HfW2NbSi4 (Pm) by DFT (r2SCAN) -> mean Nb-site bond distance (CN = 7) 2.700 angstrom